DFT results

O8 Rh4 Zn1 [F-43m, no. 216], NM calculation by HSE06 hybrid DFT => calculated direct gap Eg^dir 0.73 eV, density 6.47 g/cc
B2 Ni1 Os1 W2 [Pmn2_1, no. 31] by r2SCAN meta-GGA => density 15.92 g/cc, decomposition energy (negative if stable) 166 meV atom⁻¹, atomization energy per atom 7.06 eV atom⁻¹, N(EF) 0.48 per eV per atom
ordered Ba0.5Ca0.5H2 [P2_1/c, no. 14] by r2SCAN meta-GGA => r2SCAN high-frequency relative permittivity 4.06
In1 N6 Re3 [P3_1, no. 144] by r2SCAN meta-GGA => formation energy -0.15 eV atom⁻¹
B1 Be2 Li1 O4(010) surface [Pc, no. 7] by r2SCAN meta-GGA => specific surface energy 1.09 J/m²
F4 Nd1 Rb1 [R-3m, no. 166], element: F, temperature: 800, vacancies: 0 by PET-OMat corrected by r2SCAN+U, by classical dynamics => log₁₀ F tracer diffusivity (or upper bound) in the defect-free crystal at 800 K from MD with a DFT-corrected potential -6.15 cm²/s, log₁₀ σ_F (ionic, 800 K, perfect crystal, value or upper limit) -0.95 log₁₀ of S/cm
Mg2AsN3 [Cmc21], (100) surface by r2SCAN meta-GGA => specific surface energy 1.49 J/m²
Cu1 Ni1 O2 [R-3m, no. 166] by r2SCAN meta-GGA => density 6.21 g/cc, decomposition energy (negative if stable) 31 meV atom⁻¹, atomization energy per atom 4.50 eV atom⁻¹, N(EF) 0.45 per eV per atom
TaMoSe [P4/nmm] by r2SCAN+rVV10 => density 10.74 g/cc, decomposition energy (negative if stable) 159 meV atom⁻¹, atomization energy per atom 6.08 eV atom⁻¹, N(EF) 0.57 per eV per atom
Hf6 Os1 Te2 [P-62m, no. 189] by r2SCAN meta-GGA => net magnetization 0.00 Bohr magnetons per atom
Ga4 N1 Sn3 Zr10 [P31m, no. 157], NM calculation by r2SCAN meta-GGA => calculated E_gap 0.00 eV
H2 N2 O1 Sc2 [P-3m1, no. 164] by vdW-DF-cx => atomic volume 10.4 A^3/atom
Se9 Ta4 [R3m, no. 160] by r2SCAN+D4 => density 6.93 g/cc
Cd2 Cu2 Ge1 S7 Zn2 [Imm2, no. 44] by DD-r2SCANH with spin-orbit coupling => calculated E_gap 0.68 eV
ordered Zn2In1.5Al1.5SbN6 [P1, no. 1] by r2SCAN+rVV10 => density 5.98 g/cc, decomposition energy (negative if stable) 47 meV atom⁻¹, atomization energy per atom 4.16 eV atom⁻¹
Ir2 Li1 V1(110) surface [Fm-3m, no. 225] by r2SCAN+rVV10 => workfunction 4.25 eV